crystal & space group & functional & product of resistivity and electron mean free path along the least favourable axis [×10⁻¹⁶ Ω m²] \\
\hline
La2C2Bi & C2/c & r2SCAN & 46.4 \\
orthorhombic Sb (elemental antimony) & Pmma, No. 51 & r2SCAN+rVV10 & 35.9 \\
orthorhombic PdSc2Zn3 & Fmmm, No. 69 & r2SCAN & 21.6 \\
PdPt2B & Pnma & r2SCAN & 21.6 \\
monoclinic La6P3S2Se & C2/m, No. 12 & r2SCAN+rVV10 & 21.2 \\
tetragonal IrNiSi2Sr & I-4m2, No. 119 & r2SCAN & 17.9 \\
orthorhombic CaGa5Rh2 & Immm, No. 71 & r2SCAN & 21.0 \\
tetragonal GaNi2Zn & P4/mmm, No. 123 & r2SCAN & 7.70 \\
orthorhombic AgAu2Mg & Pmmn, No. 59 & r2SCAN & 12.7 \\
orthorhombic Au3Ca2Y & Cmmm, No. 65 & r2SCAN & 17.1 \\
Sc3Ni8Zn & R3m & r2SCAN & 14.5 \\
monoclinic Ca3In2Si4 & C2/m, No. 12 & r2SCAN & 147 \\
hexagonal Pd6SSn2 & P-62m, No. 189 & r2SCAN & 20.2 \\
Mg6PtGa & I4/mmm & r2SCAN & 21.0 \\
tetragonal Ni2PtTa & I-4m2, No. 119 & r2SCAN & 13.9 \\
tetragonal AgCuLaY & P4mm, No. 99 & r2SCAN & 18.2 \\